DFT results

compound, symmetry, case, method, harmonic vibrational frequency [cm⁻¹]
2H-molybdenum disulfide, P6₃/mmc, "carbon at the sulfur position complexed with carbon at the sulfur position, 2H polytype, at the measured lattice, charge -2, D3h symmetry, local vibrational mode: the highest of 4, shared by the defect's C and C", hybrid DFT (HSE06), 766